ordered Sn0.375Ge0.625 (P-4m2), biaxial ε_∥ = -1.5%, (110) plane / HISS (remark: doubtful) / calculated band gap 0.37 eV
Sc2LaSi3 (P4/mmm) / GGA-PBEsol (remark: without LO-TO splitting) / maximum zone-center phonon frequency (no LO-TO splitting) 276 cm-1
AlPtRhTi (I-4m2) / GGA-PBEsol / E_form -1.01 eV per atom
VNbGaCrO8 (Cm) / HLE17 / highest spin magnetic moment among all atomic sites 2.998 μB